First-principles data

| Compound | Space group | Case | Method | Mean outward displacement of first-shell atoms from the defect site [Å] | Maximum host-atom displacement Δr_max [Å] |
|---|---|---|---|---|---|
| Ge3Si | Imm2 | point defect V_Ge^× (next to 4 Ge), 32-atom supercell | GGA-PBEsol | -0.308 | 0.584 |
| Li16Nb2N8O | R-3 | point defect V_Li^× (next to 6 Li, 3 N and 1 O), 27-atom supercell | GGA-PBE | -0.072 | 0.266 |
| CuAu-type InGaAs2 | - | point defect In_Ga^×, 32-atom supercell | GGA-PBE | 0.129 | 0.129 |
| MgScB4 | Pmmm | point defect V_B^× (site 1 of 2), 24-atom supercell | GGA-PBEsol | 0.189 | 0.190 |
| GaAlO3 | P1 | neutral Al vacancy (4-fold site), 30-atom cell | GGA-PBEsol | 0.173 | 0.229 |
| SnSi3O8 | Cmmm | neutral O vacancy (next to 1 O, 2 Si and 1 Sn), 24-atom cell | GGA-PBE | -0.223 | 0.801 |
| SnGe2SiO8 | Imm2 | point defect V_O^× (site 3 of 4), 36-atom supercell | r²SCAN | -0.082 | 0.341 |
| Mg2SnSiN4 | I-4 | point defect Si_Sn^×, 40-atom supercell | GGA-PBE | -0.277 | 0.284 |